orthorhombic LaAuAl (space group No. 62), (100) facet, Au termination above Al | r2SCAN meta-GGA | surface energy 1.26 J/m^2